neodymium rhodium antimonide (NdRh2Sb2) [No. 129], (0 0 1) slab by learned potential, on a structure that it relaxed and DFT didn't → machine-learning force field (MLFF) adsorption energy ΔE_ads of C at a geometry relaxed only with the MLFF 3.40 eV, E_ads of CH3 (MLIP energy and geometry, no DFT relaxation) 0.69 eV, MLIP adsorption energy of C relative to that of CH3 (MLIP-relaxed structure, no DFT relaxation) 2.71 eV